DFT results

RuO2* → RuO* + O* on Ru(0001) precovered with 3.9 C/nm², surface cell area 1.02 nm² | RPBE//rev-vdW-DF2 (remark: the search may have missed a lower arrangement of the layer; any barrier to entering the layer is left out) | transition-state energy relative to the gas-phase reactant -3.16 eV
reaction Mo((CH3)3CN)2(N(CH3)2)2* → Mo(CH3C(CH2)(CH3)N)((CH3)3CN)(N(CH3)2)2* + H* on Mo(110) precovered with 9.1 NH per nm², surface cell area 1.75 nm² | r2SCAN+rVV10//rev-vdW-DF2 (remark: the same calculation in rev-vdW-DF2 missed its lab check on clean surfaces' barriers; the layer rearranges into a higher form than its reference, and a lower one may exist; getting through the layer probably has a higher barrier) | transition-state energy relative to the gas-phase reactant -1.24 eV
CH3OH* → CH2OH* + H* on Ir(111) precovered with 13.6 F/nm², surface cell area 1.03 nm² | RPBE//rev-vdW-DF2 (remark: any barrier to entering the layer is left out) | transition-state energy relative to the gas-phase reactant 0.05 eV
surface reaction SiH2F2_ads → SiH2F_ads + F_ads on single-crystal Rh(111) | r2SCAN+rVV10//rev-vdW-DF2 (remark: the same calculation in rev-vdW-DF2 missed its lab check; it probably has a faster way to split; only an estimate, as no saddle converged; the slab's lower magnetic state isn't used; a reactant or product has no intact minimum) | transition-state energy relative to the gas-phase reactant -0.32 eV
SiH2I2* dissociation into SiHI2* and H* on the Si-terminated (112) surface of tetragonal MoSi2 with 12.1 preadsorbed O atoms per nm², surface cell area 1.24 nm² | r2SCAN+rVV10//rev-vdW-DF2 (remark: the same calculation in rev-vdW-DF2 missed its lab check on clean surfaces' barriers; the layer has a lower arrangement that the search missed; the surface itself rearranges; may include a further rebuilding of the surface) | transition-state energy relative to the gas-phase reactant 0.38 eV